Formula  System  Method  Remark  Net Ni growth per cycle (300 °C) [atoms/nm²]  Net Si growth per cycle (300 °C) [atoms/nm²]
NiSi thermal ALD with an AB sequence of Ni(tmeda)Cl2 and Si3H8 on Ni/Si-terminated NiSi(010) (axes b < a < c)  doses: 10 Pa for 2 s then 100 Pa for 10 s, with 5 s purges, tmeda: tetramethylethylenediamine  a mean-field microkinetic model on rev-vdW-DF2 (worse than guessing on published processes)  this model missed its lab check; growth from the precursor alone may be false; the model has no sink for the precursor's carbon, so any that stays limits growth; some by-products' volatility is assumed; saturation is unsure, as dense layers rebuild the surface; self-limited growth, off the film's composition, with solid Si3N4 favoured; the amount may depend on the film's assumed reach  15  30